Calculated properties

r2SCAN+rVV10 predicts that a substrate-free Hf0.5Zr0.5O2 film with a thickness of 6 cation layers, cut parallel to the (010) plane of the polar Pca21 crystal (polar axis c, Hf and Zr in alternate planes, 2×1 cell, bare, doped with 2 N for O and 1 O vacancy per 53 Å² cell, dopants in the second cation layer) (remark: not checked against measurements) has a mean number of cations bound to N of 4, a mean distance from N to its bonded neighbours of 2.160 Å, an average q_Bader(N) of -1.71 e, a shortest distance from O vacancy to N of 2.01 Å, a shortest N–N distance of 2.85 Å and a mean change in the vectors of bonds distant from the dopant sites of 0.08 Å.